Simulation summary

## V-Ga-Al compound V₃GaAl (space group C2/m, No. 12)
DFT-r2SCAN results
average volume per atom: 14.4 Å^3/atom

## BOS (space group Pm, No. 6)
r2SCAN+rVV10 results
shear modulus G: 29.4 GPa
modulus of elasticity: 72.8 GPa
Poisson's ratio ν: 0.24
mass density: 2.34 g/cm^3
bulk modulus under hydrostatic loading: 20.9 GPa
universal anisotropy index (5G_V/GR + KV/KR − 6): 16

## C₁₄H₁₁NO (space group P1̄, No. 2)
r2SCAN+rVV10 results
conduction-band effective mass: 3.50 m0

## Ca-Pd-Ga compound Ca₂Pd₅Ga₅ (space group Pmmm, No. 47)
DFT-r2SCAN results
bulk elastic modulus: 104 GPa

## TlGeAsTe₃ (space group P2₁/m, No. 11)
r2SCAN+rVV10 results
occupation n_5s per Te atom: 1.8
centroid of the occupied Te 5s PDOS (E_VBM = 0): -11.16 eV
occupation n_5p per Te atom: 4.1
centroid of the occupied Te 5p PDOS (E_VBM = 0): -2.72 eV

## strontium magnesium cobalt oxide (SrMg₁₄CoO₁₆) (space group Pmmm, No. 47)
r2SCAN+U results
formation energy relative to the convex hull: 99 meV/atom
mass density: 3.88 g/cm^3

## SrUO3 (space group Pnma)
r2SCAN+U results
m(U): 1.66 μB

## magnesium iron oxide (Mg₃FeO₄) (space group Fmmm, No. 69)
DFT-HSE06 results
computed bandgap: 3.33 eV

## SrMg₃SiN₄ (space group I4₁/a, No. 88)
DFT-r2SCAN results
energy offset between the first and second valence bands: 0.00 eV

## potassium gold bromide (KAuBr₄) (space group P2₁/c, No. 14)
DFT-HSE06 results
computed minimum direct band gap: 1.70 eV
computed band gap with SOC: 1.68 eV
computed direct gap Eg,dir with spin-orbit coupling included: 1.68 eV

## Mg-Pd compound MgPd₂ (space group C2/m, No. 12)
DFT-r2SCAN results
E_form: -0.57 eV/atom

## Zr-Cu-Zn compound ZrCuZn₅ (space group P4/mmm, No. 123)
DFT-r2SCAN results
real relative permittivity (n² − k²) at 633 nm: 2.3
ε″(633 nm): 10

## palladium mercury phosphide (Pd₅HgP) (space group P4/mmm, No. 123)
DFT-r2SCAN results
free-carrier plasma energy without interband screening: 4.81 eV
lowest bare plasma energy over all polarisations: 4.73 eV
localized surface plasmon resonance quality factor −ε1/ε2 at 633 nm: 0.20
solar absorptivity of the opaque material: 39 %
T_vis of a 10 nm film: 23 %
width of the hyperbolic frequency range: 0.00 eV

## yttrium silver germanide (YAgGe) (space group P6̄2m, No. 189)
DFT-r2SCAN results
remark: metallic, and in good metals electrons carry most of the heat
B/G: 1.60
speed of sound (longitudinal): 4.80 km s⁻¹
transverse speed of sound: 2.80 km s⁻¹
average sound velocity: 3.11 km s⁻¹
Debye temperature (ΘD): 338 K
minimum lattice thermal conductivity: 0.77 W m⁻¹ K⁻¹

## Fr₅ClF₄ (space group C2/m, No. 12)
r2SCAN+rVV10 results
average volume per atom: 31.0 Å^3/atom

## Co-Ni-Cu compound CoNiCu (space group P3m1, No. 156)
DFT-r2SCAN results
average volume per atom: 11.0 Å^3/atom

## Y-Ni-Ga compound YNiGa₂ (space group Cmcm, No. 63)
DFT-r2SCAN results
occupation n_4p per Ga atom: 2.3
barycentre of the filled part of the Ga 4p band referenced to the Fermi energy: -2.93 eV

## Mg2CuZn2 (space group Pmmn)
DFT-r2SCAN results
free-carrier plasma energy without interband screening: 6.81 eV
lowest bare plasma energy over all polarisations: 5.94 eV
lowest plasmon energy: 12.12 eV
localized surface plasmon resonance quality factor −ε1/ε2 at 633 nm: 0.59
solar absorptivity of the opaque material: 23 %
T_vis of a 10 nm film: 14 %

## rubidium silver gold antimonide (Rb₄AgAuSb₂) (space group C2/m, No. 12)
r2SCAN+rVV10 shifted to the HSE06 gap results
refractive index at 589 nm for light polarized along b: 2.78
refractive index at 589 nm at 28° to the c axis: 3.35
principal refractive index at 589 nm (29° from a): 3.79

## YSc2SnC (space group P4/mmm)
DFT-r2SCAN results
free-carrier plasma energy without interband screening: 2.97 eV
lowest plasmon energy: 0.61 eV
interband threshold energy Eib: 0.68 eV
width of the transparency window above the plasmon: 0.06 eV
solar absorptivity of the opaque material: 55 %
T_vis of a 10 nm film: 28 %

## C₃₂H₂₆CuN₈O₁₀ (space group P1̄, No. 2)
r2SCAN+rVV10 results
minimum copper–nitrogen bond distance d_min: 2.00 Å

## Sn(BF₄)₂ (space group C2/m, No. 12)
r2SCAN+rVV10 shifted to the HSE06 gap results
photon energy at which the direct absorption coefficient reaches 1 μm⁻¹: 6.69 eV
computed blueshift of the absorption onset from the bandgap: 0.37 eV
photon energy at which the direct absorption coefficient reaches 10 μm⁻¹: 6.80 eV
α_dir(589 nm): 0.00 per μm
maximum theoretical PV efficiency for a 0.5-micrometer-thick absorber (direct absorption only): 0.0 %

## C₁₄H₉ClN₂O₂ (space group P2₁, No. 4)
r2SCAN+rVV10 results
11 component of the elastic stiffness tensor in Voigt notation: 14.3 GPa
12 component of the elastic stiffness tensor in Voigt notation: 8.0 GPa
13 component of the elastic stiffness tensor in Voigt notation: 9.1 GPa
22 component of the elastic stiffness tensor in Voigt notation: 17.9 GPa
23 component of the elastic stiffness tensor in Voigt notation: 13.1 GPa
33 component of the elastic stiffness tensor in Voigt notation: 15.0 GPa

## LaRuSbO (space group P4/nmm, No. 129), 99Ru Mössbauer spectrum
DFT-r2SCAN results
Ru IS vs. Ru metal: -0.58 mm/s
nuclear quadrupole coupling constant of ruthenium: 0.31 mm/s
Vzz(Ru): 3.94 ×10²¹ V/m²
EFG asymmetry (Ru): 0.00